Simulation summary

Q: What does optB88-vdW//rev-vdW-DF2 give for surface-bound N atom on Si-terminated NiSi2(111) (remark: the same calculation in rev-vdW-DF2 missed its lab check)?
A: The ΔE_form (ref. NH3(g) and H2(g)) is 1.19 eV.

Q: What does r²SCAN give for a Zn atom (bonded to 3 O; to 4 O without the defect; 2.54 Å from the defect) at interstitial H (charge -1; as a hydroxyl; nearest metals Ga at 2.4 Å, Zn at 2.5 Å, Zn at 2.5 Å, Ga at 2.8 Å and In at 3.0 Å) in amorphous In-Ga-Zn oxide (In:Ga:Zn = 1:4:1) (remark: such values missed their lab check; a learned potential made the glass; it may ionize in a larger cell; metals trap two of the electrons, and in HSE06 such forms are almost never as stable as charge +1)?
A: The C_Q(⁶⁷Zn) is 14.2 MHz and the asymmetry parameter η of the electric field gradient tensor is 0.53.

Task: estimate the r2SCAN on HSE06 geometries result for a C dopant on an O site (C(O)) in magnesium oxide MgO [No. 225] (charge +3, spin 1/2, about Cs symmetry, nucleus: O with 6 Mg at 1.99 to 2.15 Å, 3.94 Å from the atom with the most spin, mean of 2 alike) (remark: this charge is never the stable one; in a test radical the isotropic part was over 25% off the all-electron value).
Answer: ¹⁷O hyperfine coupling (Axx + Ayy + Azz)/3 -1.15 MHz and ¹⁷O axial hyperfine parameter b with A∥ = a + 2b -0.49 MHz

Task: estimate the r2SCAN+rVV10 on rescaled rev-vdW-DF2 geometries result for a single gallium solute atom on a substitutional site 2.3 Å below the (111) surface of palladium (remark: the same calculation in rev-vdW-DF2 missed its lab check on pure metals).
Answer: formation energy of substitutional Ga at the Pd site relative to GaH3(g) − 3/2 H2(g) and Pd(s) -3.86 eV and segregation energy E_seg with respect to the same type of site at a depth of 4.5 Å (negative if this site is favoured) -0.10 eV

Task: estimate the HSE result for the Sb–C complex (Sb(Si)–C(i)) in c-Si (charge 0, spin 1/2, about Cs symmetry, nucleus: Si with 1 C at 1.80 Å and 3 Si at 2.33 to 2.41 Å, 3.08 Å from the atom with the most spin).
Answer: integrated spin magnetization in the atom's Voronoi volume 0.015 electrons, s-projected spin magnetization within the atom's PAW sphere 0.006 electrons, p contribution to the site's PAW-sphere spin magnetisation 0.005 electrons and atomic d spin population ρd (PAW sphere) 0.001 electrons

Task: estimate the r2SCAN+rVV10//rev-vdW-DF2 result for Ru(chd)(CO)3 adsorbed on Ru(10-11) (chd: 1,3-cyclohexadiene) (remark: the same calculation in rev-vdW-DF2 missed its lab check; some starts fell apart, so it may be short-lived).
Answer: ΔE_ads (negative for stable adsorption) -5.22 eV and reaction energy to form it from solid ruthenium and gaseous CH4, H2O and H2 8.37 eV

Task: estimate the r²SCAN result for W [Im-3m] (under a constant hydrostatic tension of 2 GPa, in tension along [111], other stresses relaxed, stress and strain counted from the hydrostatic state).
Answer: enthalpy change ΔH at a tensile strain of 30% 800.7 meV atom⁻¹

Task: estimate the B2GP-PLYP-D3(BJ)//ωB97X-D3(BJ) result for the gas-phase dissociative ionization e⁻ + Pt(CO)2(OH2) → Pt(CO)(OH2) + CO⁺ + 2 e⁻ (remark: not checked against measurements).
Answer: 0 K thermochemical threshold energy 14.98 eV